Calculated properties

At the DFT-r2SCAN level, MoRh3V2 [P4/mmm] shows a colour CIELAB (L*) of 86, a colour CIELAB (a*) of -1, a colour CIELAB (b*) of 1 and a colour CIELAB (C*) of 1.

At the DFT-r2SCAN level, WMoSi4 [P4/mmm] shows a colour CIELAB (L*) of 74, a colour CIELAB (a*) of 0.00, a colour CIELAB (b*) of -6 and a colour CIELAB (C*) of 6.

According to DFT-r2SCAN, Y5RhPd4 [P4/mmm] has a colour CIELAB (L*) of 75, a colour CIELAB (a*) of 3, a colour CIELAB (b*) of 14 and a colour CIELAB (C*) of 15.

According to DFT-r2SCAN, Nb3Zr [Cmcm] has a colour CIELAB (L*) of 79, a colour CIELAB (a*) of 4, a colour CIELAB (b*) of 3 and a colour CIELAB (C*) of 5.

According to r2SCAN+rVV10, BaNiSb2 [Fmm2] has a colour CIELAB (L*) of 73, a colour CIELAB (a*) of 4, a colour CIELAB (b*) of 6 and a colour CIELAB (C*) of 8.

At the DFT-r2SCAN level, Ag6NO11Tl [Fmm2] shows a colour CIELAB (L*) of 66, a colour CIELAB (a*) of -10, a colour CIELAB (b*) of 8 and a colour CIELAB (C*) of 13.

At the DFT-r2SCAN level, Mg5ZrPd6 [Immm] shows a colour CIELAB (L*) of 82, a colour CIELAB (a*) of -2, a colour CIELAB (b*) of 6 and a colour CIELAB (C*) of 6.

At the DFT-r2SCAN level, CrFe2Mn [Immm] shows a colour CIELAB (L*) of 81, a colour CIELAB (a*) of -1, a colour CIELAB (b*) of 5 and a colour CIELAB (C*) of 5.

At the DFT-r2SCAN level, MoPd5Pt2 [Pbam] shows a colour CIELAB (L*) of 89, a colour CIELAB (a*) of 0.00, a colour CIELAB (b*) of 2 and a colour CIELAB (C*) of 2.

At the DFT-r2SCAN level, Cu2Pt8Ti [C2/m] shows a colour CIELAB (L*) of 87, a colour CIELAB (a*) of -1, a colour CIELAB (b*) of 4 and a colour CIELAB (C*) of 4.

According to DFT-r2SCAN, BaGa2MgNi [P4/mmm] has a colour CIELAB (L*) of 80, a colour CIELAB (a*) of -2, a colour CIELAB (b*) of 2 and a colour CIELAB (C*) of 3.

At the r2SCAN+rVV10 level, BaLaSe2 [P63/mmc] shows a colour CIELAB (L*) of 38, a colour CIELAB (a*) of 4, a colour CIELAB (b*) of -4 and a colour CIELAB (C*) of 6.